Calculated properties

## Ti2MoGe6 (space group C222)
r2SCAN+SOC results
electronic density of states near the Fermi level (within about 0.4 eV): 0.341 states/eV per atom

## Ta$_2$WMoN$_4$ (space group P3m1, No. 156), neutral vacant tantalum site (site 2 of 2), 32-atom cell
DFT (r2SCAN) results
electronic density of states near the Fermi level (within about 0.4 eV): 0.210 states/eV per atom